Computed values

Q: What does PBE0 give for a B vacancy adjacent to Be replacing B in cubic boron nitride (remark: Be_B–v_B(-4) may not be converged; Be_B–v_B can rearrange into a lower defect; v_B(-3) may not be converged)?
A: The pairing energy (positive means attraction) for (Be_B–V_B)^{4-} formed from Be_B^{-} + V_B^{3-} is -2.32 eV.

Q: What does r2SCAN meta-GGA give for a (110) slab of Cs2Al2As2O7 [Imm2, #44] (outermost layer a half layer of CsO2, subsurface As)?
A: The avg. surface energy γs is 0.91 J m-2, the ESS − EV (filled surface states) is 1.12 eV and the average of the principal surface stresses (mean of both faces, tension positive) is 0.2 N/m.

Task: estimate the PBE0 result for Mg replacing Si adjacent to Mg replacing Si in β-silicon nitride (remark: Mg_Si–Mg_Si(-4) may not be converged).
Answer: ε(3−/4−) − Ev 3.55 eV

Q: What does r²SCAN+U+rVV10 give for In2TiF6 [C2/m, #12]?
A: The exfoliation energy per unit area is 14.7 meV/Å^2, the energy cost per atom of exfoliating a layer is 39 meV per atom, the ionisation energy of the monolayer is 6.13 eV, the electron affinity EEA of the free-standing monolayer is 3.70 eV and the overall nucleus-to-nucleus thickness of the 2D sheet is 4.18 Å.

Task: estimate the PBE0 result for a F interstitial defect adjacent to Mg replacing Zr in baddeleyite (zirconium oxide) (remark: Mg_Zr–F_i(-1) can rearrange into a lower defect; Mg_Zr–F_i can rearrange into a lower defect).
Answer: ε(−/3−) − Ev 2.52 eV

Q: What does r²SCAN with HSE06 band edges give for Mg on the Ge site in Ag2MgGeS4 [I-4, #82]?
A: The number of unpaired electrons per defect of charge 0 is 2, the number of unpaired electrons per defect of charge -1 is 1 and the number of unpaired electrons per defect of charge -2 is 0.00.

Task: estimate the r2SCAN meta-GGA result for a Si vacancy adjacent to F replacing O in disilicon dinitride oxide [Cmc2_1, #36].
Answer: ε(−/2−) − Ev 2.19 eV

Q: What does r2SCAN meta-GGA give for a neutral La vacancy in LaTa3O9 [P2_1/m, #11] (La-rich regime)?
A: The formation energy is 14.4 eV.

Q: What does r²SCAN with HSE06 band edges give for F replacing O in Li8Ta2O9 [P-1, #2] (Wyckoff site 2i, x = 0.02, y = 0.35, z = 0.86) (remark: further charges may be stable)?
A: The 300 K emission peak width (FWHM) for capture of a VBM hole by the 0 charge state is 0.78 eV.

Task: estimate the r²SCAN+U result for the (001) surface of Cd2Mn3O8 [C2/m] (ending in O over O and 2 Mn, from the bulk band edges).
Answer: IP 6.9 eV

Q: What does r²SCAN with HSE06 band edges give for an Al vacancy in CuAu-ordered GaAlAs2 [P-4m2, #115] (remark: further charges may be stable)?
A: The ε(+/−) − Ev is 0.57 eV, the Ec − ε(+/−) is 1.27 eV, the ε(−/2−) − Ev is 0.64 eV, the Ec − ε(−/2−) is 1.20 eV, the ε(2−/3−) − Ev is 1.15 eV and the Ec − ε(2−/3−) is 0.70 eV.

Task: estimate the r²SCAN with HSE06 band edges result for Zr replacing Sc in cesium scandium molybdate [P-3m1, #164] (remark: further charges may be stable).
Answer: number of unpaired electrons per defect of charge +1 0.00 and number of unpaired electrons per defect of charge 0 1